First-principles data

According to r2SCAN, MgRhCuZn in F-43m has a states at the Fermi level of 0.38 per eV per atom. According to r2SCAN, Rb₂PaF₇ in No. 15 has a mean Bader charge (Rb) of 0.93 e, a mean Bader charge (Pa) of 3.32 e and a mean Bader charge (F) of -0.74 e. At the r2SCAN+rVV10 shifted to the HSE06 gap level, Rb₂PdSe₁₆ in No. 117 shows a calculated onset above band gap of 0.25 eV, an onset of direct absorption at 10 per μm of 2.03 eV, a direct absorption at 589 nm of 15 per μm and an efficiency of an ideal solar cell 0.5 μm thick by direct absorption of 22.5 %. According to r2SCAN, Ca₃Cu₄Ga₂ in No. 12 has a volume of 19.7 Å³ per atom. According to r2SCAN shifted to the HSE06 gap, BaPb₂Ti₂O₇ in No. 155 has a refractive index at long wavelengths of 1.98, an electronic permittivity of 3.91, a refractive index at 589 nm of 2.04, a birefringence at long wavelengths of 0.106, a birefringence at 589 nm of 0.120 and a Abbe number of 23. According to r2SCAN, Pd₁₂AgAl₃ in No. 123 has a states at the Fermi level of 0.79 per eV per atom. According to r2SCAN+rVV10, K₃PrTb₂Se₆ in No. 12 has an electron density of states mass of 1.3 m_e, an effective density of conduction states at 300 K of 3.9e+19 per cm³, a distance to the next conduction band of 0.36 eV, a hole mass of 0.72 m_e, a hole density of states mass of 1.4 m_e and an effective density of valence states at 300 K of 3.9e+19 per cm³. According to r2SCAN, La₅YAl₆ in No. 71 has a states at the Fermi level per eV per atom of its element (La 5d) of 0.35, a states at the Fermi level per eV per atom of its element (La 4f) of 0.060, a states at the Fermi level per eV per atom of its element (Y 4d) of 0.29 and a states at the Fermi level per eV per atom of its element (Al 3p) of 0.16. According to r2SCAN, Hf₃Ni₄Sb₄ in No. 121 has an electrons per atom (filled shells, Sb 5p) of 3.7 and a band centre from the valence band top (filled shells, Sb 5p) of -3.20 eV. At the HSE06 level, ZrSeS in No. 11 shows a calculated least direct gap of 1.50 eV and a calculated band gap with spin-orbit coupling of 1.21 eV. In the lab, ZrSeS (P-3m1) shows a band gap of 1.46 eV (single crystal, n-type, approximate). At the r2SCAN+rVV10 level, RbMgNpBr₆ in No. 163 shows a volume of 36.4 Å³ per atom. According to r2SCAN+rVV10, La₅PTe₅ in No. 12 has a permittivity at 633 nm (ε1) of 7.9 and a permittivity at 633 nm (ε2) of 2.0.